First-principles data

- AlN(10-10) with all Al on-top sites singly occupied by OH and all N on-top sites by H, band of the N-H stretch of weakly hydrogen-bonded NH bonded to three Al (6 modes per cell), 0.9 nm² cell: r2SCAN+rVV10 (remark: rough for a hydrogen-bonded group) band position with Morse anharmonic correction 3171 cm-1
- α-cristobalite SiO2(101) with 4.9 single silanols per nm², band of the O-H stretch of weakly hydrogen-bonded OH bonded to Si (one mode per cell) at the reacting site after the step O-MoCl4* + H2O → O-MoCl3(OH)* + HCl (earlier: MoCl5 binds at O-H and loses Cl as HCl), 1.6 nm² cell: r2SCAN+rVV10 (remark: such values missed their lab check in r2SCAN+rVV10; the product may have lower forms; rough for a hydrogen-bonded group) band position with Morse anharmonic correction 3367 cm-1
- β-Si3N4(0001) with 6.0 NH2 and 6.0 NH per nm², band of the N-H stretch of weakly hydrogen-bonded NH bonded to two Si (2 modes per cell) at the reacting site before the step N-H* + Si(nPr)Cl3 → N-Si(nPr)Cl2* + HCl, 1.5 nm² cell: r2SCAN+rVV10 (remark: such values missed their lab check in r2SCAN+rVV10; rough for a hydrogen-bonded group) band position with Morse anharmonic correction 3222 cm-1
- hydroxylated (-111) surface of monoclinic HfO2 with 2.3 terminal OH/nm² and 2.3 bridging OH/nm², band of the O-H stretch of hydrogen-bonded OH bonded to two Hf (the lower in wavenumber of 2 such; one mode per cell) at the reacting site after the step O-H* + MoO2Cl2 → O-MoO2Cl* + HCl, 1.3 nm² cell: r2SCAN+rVV10 (remark: such values missed their lab check in r2SCAN+rVV10; the product may have lower forms; rough for a hydrogen-bonded group) band position with Morse anharmonic correction 2975 cm-1
- hydroxylated α-Al2O3(0001), with 15.3 bridging OH per nm², band of the O-H stretch of weakly hydrogen-bonded OH bonded to two Al (3 modes per cell) at the reacting site after the step O-H* + MoCl5 → O-MoCl4* + HCl, 1.4 nm² cell: r2SCAN+rVV10 (remark: such values missed their lab check in r2SCAN+rVV10; the product may have lower forms; rough for a hydrogen-bonded group) band position with Morse anharmonic correction 3522 cm-1